We ran HISS on Co3 Ga2 Ge2 (C2/m, no. 12) and found that its electronic DOS in a window of about ±0.4 eV centered on the Fermi energy is 0.269 states/eV per atom. When Cu1 Ga1 Hf1 (P-62m, no. 189) is calculated with r2SCAN+SOC, the electronic DOS in a window of about ±0.4 eV centered on the Fermi energy is 0.297 states/eV per atom. We ran PBEsol on Pt substituting for Ni in TiNi2Cu (P4/mmm) (25% Pt) and found that its electronic DOS in a window of about ±0.4 eV centered on the Fermi energy is 0.496 states/eV per atom. When a neutral antimony self-interstitial (Sb_i) in Ag4 As3 Sb1 Sr2 (P-4m2, no. 115) (30-atom cell) is calculated with HISS, the electronic DOS in a window of about ±0.4 eV centered on the Fermi energy is 0.180 states/eV per atom.